Calculated properties

orthorhombic ZrSi2 (zirconium silicide) (Cmcm, no. 63), Nb_i
functional: r²SCAN
remark: not checked against measurements
E_sol(Nb) vs. bulk Nb: 2.44 eV

OsAl (Pm-3m), Cu on Os's site
functional: RPBE on r2SCAN geometries
remark: not checked against measurements
heat of solution of copper (references: bulk Cu and bulk Os): 0.08 eV

hexagonal ZrB2 (zirconium boride) (P6/mmm, no. 191), Pd_Zr, rich limits from the elemental reference phases or the onset of spontaneous vacancy formation, neglecting secondary compound phases
functional: optB86b-vdW on r2SCAN geometries
remark: not checked against measurements; may not be converged with the cell's size
heat of solution of bulk palladium at the Zr-rich limit: 5.01 eV
heat of solution of bulk palladium at the B-rich limit: 1.85 eV

orthorhombic RhSi (rhodium silicide) (Pnma, no. 62), Co_Si
functional: RPBE on r2SCAN geometries
remark: not checked against measurements
heat of solution of cobalt (references: bulk Co and bulk Si): 2.79 eV

W2C (P-31m), interstitial Os
functional: optB86b-vdW on r2SCAN geometries
remark: not checked against measurements
E_sol(Os) vs. bulk Os: 5.87 eV

tetragonal Ti2N (titanium nitride) (P42/mnm, no. 136), Pd_Ti
functional: optB86b-vdW on r2SCAN geometries
remark: not checked against measurements
heat of solution of palladium (references: bulk Pd and bulk Ti): 2.74 eV

hexagonal VN (vanadium nitride) (P-6m2, no. 187), Y_V, rich limits from the elemental reference phases or the onset of spontaneous vacancy formation, neglecting secondary compound phases
functional: r²SCAN
remark: not checked against measurements; a structure wasn't relaxed in its final electronic state
heat of solution of bulk yttrium at the V-rich limit: 3.80 eV
heat of solution of bulk yttrium at the N-rich limit: 1.09 eV

added Zn atom in a-Na2Si2O5, defect charge +2, E_F at mid-gap, mean over cells (lowest-energy site in each)
functional: DD-PBE0 on r2SCAN geometries
remark: not checked against measurements; a learned potential made the glass
solution energy relative to a free Zn atom: -2.43 eV

hexagonal TiB2 (titanium boride) (P6/mmm, no. 191), Hf_Ti
functional: optB86b-vdW on r2SCAN geometries
remark: not checked against measurements; may not be converged with the cell's size
heat of solution of hafnium (references: bulk Hf and bulk Ti): 0.51 eV

RuTi (Pm-3m), Sb on Ru's site
functional: RPBE on r2SCAN geometries
remark: not checked against measurements
heat of solution of antimony (references: bulk Sb and bulk Ru): 2.22 eV

cubic intermetallic IrAl (Pm-3m, no. 221), Ni_Ir
functional: optB86b-vdW on r2SCAN geometries
remark: not checked against measurements; may not be converged with the cell's size
heat of solution of nickel (references: bulk Ni and bulk Ir): 0.52 eV

hexagonal TaSi2 (tantalum silicide) (P6222, no. 180), O bound to the Si vacancy, O coordination: 1 Si, incl. E_f(V_Si) vs. elemental Si, O source: O2 gas
functional: PBEsol on rescaled r2SCAN geometries
remark: not checked against measurements
solution energy without ZPE correction: 0.49 eV
zero-point-corrected dissolution energy (zero-point term from r²SCAN): 0.52 eV